Calculated properties

formula	case	method	remark	result
ZrO₂ in the polar orthorhombic Pca2_1 structure doped with Ge at 6.25% of cation sites and containing uncompensated O vacancies at 1.56% of O sites	stress-free, one quasi-random Zr30Ge2O63 cell, single domain, axis 1 the long one and 3 along the polarization as counted from fluorite	LDA	not checked against measurements	piezoelectric tensor element e33 -1.89 C/m²; piezoelectric tensor element e31 -1.16 C/m²; piezoelectric tensor element e32 -1.74 C/m²; piezoelectric tensor element e15 -0.52 C/m²; piezoelectric tensor element e24 0.95 C/m²
Sc-doped wurtzite AlN with Sc on 33.3% of cation sites	(0001) film at +2% biaxial strain, one quasi-random Al32Sc16N48 cell, single domain	PBEsol	not checked against measurements	piezoelectric tensor element e33 3.61 C/m²; piezoelectric tensor element e31 -0.79 C/m²; piezoelectric tensor element e15 -0.13 C/m²; thin-film piezoelectric stress constant e31,f (clamped) -4.28 C/m²